crystal & space group & method & formation enthalpy [eV atom⁻¹] \\
\hline
monoclinic Mg3 O5 V2 & P2₁/m, no. 11 & r2SCAN+U & -2.64 \\
MgPdTe & F-43m & r2SCAN+rVV10 & -0.73 \\
tetragonal Ga3 La3 Th4 & P4/mbm, no. 127 & r²SCAN & -0.30 \\
AgCuAl2O4 & P-6m2 & r²SCAN & -2.23 \\